o-HfO2 [Pca21, No. 29], zirconium on the hafnium site adjacent to titanium on the hafnium site, charge -2, spin 1, about C1 symmetry, nucleus: Ti with 7 O at 2.15 to 2.40 Å, part of the defect and with the most spin; DFT-HSE06 (remark: transition-metal guests' couplings missed their lab check; much of the isotropic part may be the PAW potential's error; the electron may be partly the host's own; the orbital term is left out, and may be large); ⁴⁷Ti hyperfine matrix eigenvalue with the smallest absolute value 38.2 MHz; ⁴⁷Ti principal hyperfine coupling constant (intermediate in magnitude) 42.3 MHz; principal titanium-47 hyperfine parameter of greatest magnitude 45.2 MHz; core spin-polarisation contribution to the ⁴⁷Ti Fermi contact term 51.1 MHz